DFT results

With DFT (r2SCAN), we obtain for interstitial Al in wurtzite GaN [P63mc] a Bader charge of the Al atom (defect charge +3) of 2.50 e and a Bader charge of the Al atom (defect charge +1) of 2.49 e.
Calculations on AlMe2Cl adsorbed on a free monolayer of MoSe2 (intact molecule, surface coverage 0.66 nm^-2) with RPBE-D3//r2SCAN+rVV10 (remark: not checked against measurements; counts from the monomer, though the vapour can be largely dimers) yield an adsorption energy (negative if bound) of -0.66 eV.
Calculations on B substituting for Si complexed with Hf substituting for Si (B_{Si}–Hf_{Si}) in β-Si3N4 (charge state 0, C1 symmetry, close to Cs) with PBEsol at r2SCAN's lattice yield a mean distance from B to 3 N neighbours (for the defect's B) of 1.563 Å.
With ωB97M-V/SMD//B3LYP-D4, we obtain for the aqueous cleavage of the Si-Si bond of SiH3-SiH3 (a cluster model of silicon) by water (helped by NH3) (plus 3 explicit H2O, etchant conc. 1 M, proceeding associatively) (remark: this method missed its lab check; the change with temperature is unreliable) a Gibbs energy barrier at 80 °C (largest rise from the reactants or any minimum reached first) of 89.3 kJ/mol and a log10 of the Eyring rate per bond in s⁻¹ (80 °C, 1 mol/L of etchant) of -0.3.
Calculations on an O atom (bonded to 3 In and 1 Zn at 1.99 to 2.35 Å) in non-crystalline In–Ga–Zn oxide with [In]:[Ga]:[Zn] = 3:1:1 (defect-free, melt-quenched sample 2) with r2SCAN with semicore states (remark: such values missed their lab check; a learned potential made the glass) yield a quadrupole coupling C_Q of ¹⁷O of 3.49 MHz.
Calculations on Cl occupying Ti sites at the (101) twin plane in C54 TiSi2 (1.24 solute atoms per square nanometre, a-axis shortest, c-axis longest) with RPBE (remark: not checked against measurements) yield a segregation energy from the same sort of site in bulk TiSi2 (negative if bound) (most stable site) of -0.34 eV.
Calculations on the gas-phase reaction e + GeO(OH)2 → OH⁺ + GeO(OH) + 2e with r2SCAN-D4//ωB97X-D3(BJ) (remark: not checked against measurements) yield a thermochemical threshold energy at 0 K of 16.71 eV.
With scalar-relativistic PBE0, we obtain for a free pair of neutral chlorine and bromine atoms (lowest electronic state found, classical scattering, repulsive part of the potential, vs. center-of-mass energy) (remark: not checked against measurements) a momentum-transfer cross section (at 100 eV) of 3.88 Å², a momentum-transfer cross section (at 300 eV) of 2.30 Å², a momentum-transfer cross section (at 1000 eV) of 1.11 Å² and a momentum-transfer cross section (at 3000 eV) of 0.532 Å².
With PBEsol ΔSCF on r2SCAN+rVV10 geometries, we obtain for a Cl atom (bonded to Hf; one of 4 alike) of intact adsorbed HfCl4 on (2×1)-reconstructed Si0.5Ge0.5(100) with each dimer atom capped by a single H (coverage = 0.82/nm2) (remark: its lab check passed, but had no case like this; one random arrangement of the alloy) a core-level Cl 2p3/2 binding energy (from the vacuum level of the adsorbate-free surface, calibrated to one measured line) of 204.28 eV.
Calculations on a neutral vacancy on the vanadium sublattice (v_{V}) in VN [#187] with optB86b-vdW on r2SCAN geometries (remark: not checked against measurements) yield a formation energy (against bulk V) of 4.69 eV.
With LAK on r2SCAN geometries, we obtain for an O atom (bonded to 3 In and 1 Zn; 3.99 Å from the defect) at interstitial H (charge -1; as H on metal; nearest metals In at 1.9 Å, In at 1.9 Å, In at 2.8 Å, Zn at 3.0 Å and Zn at 3.2 Å) in non-crystalline In–Ga–Zn oxide with [In]:[Ga]:[Zn] = 5:1:6 (remark: such values missed their lab check; a learned potential made the glass; usually not the lowest form at this charge) a quadrupole coupling C_Q of ¹⁷O of -1.65 MHz.
Calculations on an O atom (neighbours Ga at 1.85 Å (which has 4 O), Ga at 1.87 Å (4 O), Zn at 1.94 Å (4 O); 5.59 Å from the defect) at an O vacancy holding one H (charge 0; as H on metal; the missing O was bonded to 2 Ga and 2 Zn; nearest metals Zn at 1.7 Å, Ga at 2.1 Å, Zn at 2.4 Å, Ga at 2.5 Å and Ga at 3.5 Å) in amorphous oxide of Ga and Zn in the atomic ratio 2:1 with HSE06 on r2SCAN geometries (remark: not checked against measurements; a learned potential made the glass; this form is never the stable one in HSE06) yield an isotropic ¹⁷O hyperfine coupling of -106 MHz, a principal ¹⁷O hyperfine value (smallest in size) of -95.0 MHz, a principal ¹⁷O hyperfine value (middle in size) of -95.0 MHz and a principal ¹⁷O hyperfine value (largest in size) of -128 MHz.
Calculations on Al-doped m-Hf0.5Zr0.5O2 (P21/c), 6.25 cat% Al, with 1.56% compensating O vacancies (εxx = εyy = -1% referred to the polar phase's (001) plane, this phase's own lowest-energy orientation, one SQS realization, Hf15Zr15Al2O63) with r2SCAN+rVV10 yield a density of 7.845 g/cm³ and an effective polar phonon frequency of 355 cm-1.
With rev-vdW-DF2//r2SCAN+rVV10, we obtain for the reaction Ga(dmae)* + 2 F* → Ga vacancy + GaF2(dmae)(g) (dmae = 2-dimethylaminoethoxide) at a top Ga atom (originally bonded to 3 F and 2 O) on fluorinated β-Ga2O3(010), with 11.6 F per nm² (1.37 nm² cell) (remark: not checked against measurements; the surface is metastable, as it has a lower form) a desorption energy of the etch product of 4.53 eV.
Calculations on initially bare Mo(110), after adsorbing 7.2 S per nm² (0.84 nm² cell) with rev-vdW-DF2//r2SCAN+rVV10 (remark: r2SCAN+rVV10 missed its lab check on level shifts) yield a work function of 5.23 eV and a change in work function from the unmodified surface of 0.45 eV.
With ωB97X-D3(BJ), we obtain for gaseous ZrMeF3 (name: trifluoro(methyl)zirconium) a Hirshfeld charge on the Zr atom of 0.97 e, a Hirshfeld charge on the methyl ligand of -0.15 e and a Hirshfeld charge on each F atom of -0.27 e.
Calculations on gaseous Ru(iPrCp)2 (name: bis(isopropylcyclopentadienyl)ruthenium) with r2SCAN-D4//ωB97X-D3(BJ) (remark: not checked against measurements) yield an adiabatic ionization energy of 6.82 eV.
With HSE06 on r2SCAN geometries, we obtain for an In atom (neighbours O at 2.11, 2.12, 2.17, 2.20, 2.23 and 2.48 Å; nearest metal Ga at 3.01 Å; 5.54 Å from the defect) at an O vacancy (charge +1; the missing O was bonded to 2 Ga and 1 Zn; nearest metals Ga at 1.7 Å, Zn at 2.9 Å, Ga at 3.0 Å, Ga at 3.1 Å and Ga at 3.3 Å) in amorphous In-Ga-Zn oxide (In:Ga:Zn = 1:3:2) (remark: not checked against measurements; a learned potential made the glass; this method's Ga and In couplings were 30 to 70% too small in two measured radicals; the isotropic part lacks core polarization; this form is never the stable one in HSE06) an isotropic ¹¹⁵In hyperfine coupling of 47.9 MHz, a principal ¹¹⁵In hyperfine value (smallest in size) of 46.3 MHz, a principal ¹¹⁵In hyperfine value (middle in size) of 46.5 MHz and a principal ¹¹⁵In hyperfine value (largest in size) of 50.9 MHz.
Calculations on F substituting for O complexed with a vacancy on the O sublattice (F_{O}–V_{O}) in ordered Hf0.5Zr0.5O2 [#7] (polar orthorhombic phase, Hf and Zr in alternate (001) planes, charge 0, spin 1/2, on the O site with 2 Hf and 1 Zr at a mean 2.11 Å and the O site with 2 Hf and 2 Zr at a mean 2.19 Å, about C1 symmetry, nucleus: F with 2 Hf at 2.19 to 2.28 Å, 1 Zr at 2.31 Å and 1 O at 2.50 Å, part of the defect, 5.12 Å from the atom with the most spin) with PBEsol on HSE06 geometries (remark: in a test radical the isotropic part was over 25% off the all-electron value) yield an isotropic ¹⁹F hyperfine coupling a of 6.75 MHz and an axial ¹⁹F hyperfine coupling b (A∥ = a + 2b) of 2.51 MHz.
Calculations on gaseous LaHCl2 (name: dichlorohydridolanthanum) with B2GP-PLYP-D3(BJ)//ωB97X-D3(BJ) (remark: not checked against measurements) yield a vertical ionization energy of 9.38 eV, an adiabatic ionization energy of 8.56 eV, a vertical electron affinity of 1.17 eV, an adiabatic electron affinity of 1.25 eV and an anion vertical detachment energy of 1.36 eV.
With r2SCAN+rVV10, we obtain for the reaction O(surface) + 2 HCl(g) → 2 Cl(surface) + H2O(g) on clean rutile SnO2(110) surface after O → 2 Cl exchange at 3.1 O sites per nm² (1.29 nm^2 surface supercell) (remark: not checked against measurements; sensitive to the slab's thickness) a mean reaction energy (from zero up to this coverage) of -2.09 eV and a mean reaction energy (from 2.3 per nm² up to this coverage) of -1.50 eV.
With PBEsol + Kubo-Greenwood, we obtain for randomly placed W vacancies in WC [P-6m2] (5.9 per 100 lattice sites, or 12% of the W sites, atoms at rest, averaged over directions) (remark: not checked against measurements; some light atoms bonded to each other) a residual resistivity of 266 μΩ cm and a residual resistivity per defect concentration of 45 μΩ cm per % of sites.
With scalar-relativistic CCSD(T), we obtain for a free pair of neutral titanium and tungsten atoms (lowest electronic state found, unrestricted calculation) (remark: less sure, as one determinant describes the pair poorly; unlike r2SCAN's) a net number of unpaired spins (1.8 Å apart) of 2 and a net number of unpaired spins (2 Å apart) of 0.00.
Calculations on the reaction 3 NiCp2(g) + 2 SiCl4(g) + 7 H2(g) → Ni3Si2(s) + 6 CpH(g) + 8 HCl(g) with RPBE//rev-vdW-DF2 (remark: this method missed its lab check, putting depositions too far uphill) yield an electronic reaction energy of 0.19 eV, a reaction free energy with each gas at 1 bar (200 °C) of -1.39 eV, a reaction free energy with each gas at 1 bar (300 °C) of -1.80 eV and a reaction free energy with each gas at 1 bar (400 °C) of -2.19 eV.
With ωB97M-V/C-PCM//B3LYP-D4, we obtain for the aqueous cleavage of the Si-N bond of Si(NH2)F2-NHSiH3 (a cluster model of silicon nitride) by water (helped by H3PO4) (3 further explicit waters, etchant at 1 mol/L, associative path) (remark: this method missed its lab check; probably overstates the barrier, as another protonated group would leave first; ωB97M-V's Si-N barriers are far below those from measured etch rates) a Gibbs energy barrier at 25 °C (largest rise from the reactants or any minimum reached first) of 74.7 kJ/mol and a log10 of the Eyring rate per bond in s⁻¹ (25 °C, 1 mol/L of etchant) of -0.3.
Calculations on slip by 1/6[11-2] on (111) in Al [Fm-3m] with DFT (r2SCAN) yield a slip vector length of 1.631 Å.
Calculations on the •C≡Si3 defect near the interface of SiO2 on polar-face 4H-SiC in model 3 (0.9 Å deep in 4H-SiC, interface 2, C-face (000-1) 4H-SiC/SiO2) with hybrid DFT (HSE06) (remark: one site in one model; one charge is only metastable; this method failed its lab check) yield a transition level above valence band of 4H-SiC (+1/0) of -0.16 eV.
With transition-state theory on rev-vdW-DF2//r2SCAN+rVV10, we obtain for the etch step Cl2(g) → Cl (on its neighbour Ge) + Cl (on the site's own Ge), with the surface's Ge-Ge (the named bond) parted (the first reaction of Cl2 near the Ge-Ge back bond of (*Ge)2GeCl2; once the site has reacted with 1 Cl2) on Ge(100)(2×1)-Cl, one Cl atop each dimer atom (1.28 nm^2 surface supercell) (remark: r2SCAN+rVV10 missed its lab check on barriers; another bond may react more easily; includes the strain of a crowded layer) a log10 of the rate of crossing the barrier in s⁻¹ (from the gas at 1 Torr, per free site, 25 °C) of -0.3, a log10 of the rate of crossing the barrier in s⁻¹ (from the gas at 1 Torr, per free site, 250 °C) of 1.0, a log10 of the rate of crossing the barrier in s⁻¹ (from the gas at 1 Torr, per free site, 600 °C) of 1.8, a log10 of the rate constant of crossing the barrier in s⁻¹ (from the adsorbed state, 25 °C) of 6.4 and a log10 of the rate constant of crossing the barrier in s⁻¹ (from the adsorbed state, 250 °C) of 8.7.
With r2SCAN+rVV10 with PBEsol's Born charges and ε∞, we obtain for rutile-structured TiO2 with Al-for-Ti and F-for-O substitutions (1 and 1, respectively, per 8-f.u. supercell) (lowest-energy configuration found, (110) film epitaxially strained to MoO2, space group P1, ideal rutile axes with a ≤ b, single domain at 0 K and constant strain) (remark: this method missed its lab check; the cell is polar, so this may be a frozen ferroelectric's response; undoped rutile TiO2 comes out much too soft) a permittivity between fields of ±1 MV/cm (normal to the film) of 47.2, a polarization induced by 1 MV/cm (normal to the film, in the stiffer sense) of 3.91 μC/cm² and an energy density stored at 1 MV/cm (normal to the film, in the stiffer sense) of 1.92 J/cm³.
Calculations on AlMe2Cl adsorbed on hydroxylated bixbyite Y2O3(111), with 3.1 bridging OH per nm² (coverage 0.52 per nm², intact) with ωB97M-V//r2SCAN+rVV10 (remark: not checked against measurements; counts from the monomer, though the vapour can be largely dimers) yield an adsorption energy (negative if bound) of -3.42 eV.
Calculations on a shorted metal-ferroelectric-metal structure of Pca2_1 Hf0.5Zr0.5O2(001) with O-terminated IrO2(100) as top and bottom electrodes (8 cation planes thick, ordered alloy, rutile IrO2 strained to fit the film, abrupt single-domain model, polarization counted from cubic fluorite, polarized from bottom to top, with one O moved from the film's outermost layer into the electrode at the bottom interface, one per 79 Å², neutral cell) with LDA on r2SCAN+rVV10 geometries (remark: not checked against measurements; the defect is spread over several sites; an unfinished lab check has two electrodes in the wrong order; the film became distorted at an interface) yield an energy to move that O into the electrode of 5.55 eV.
Calculations on the gas-phase dissociation ZrF4(PMe3)⁻ → ZrF3(PMe3) + F⁻ with ωB97M-V//ωB97X-D3(BJ) (remark: not checked against measurements; the ion is at best metastable; a dipole-bound anion wouldn't show in this basis) yield a dissociation energy at 0 K of 3.34 eV.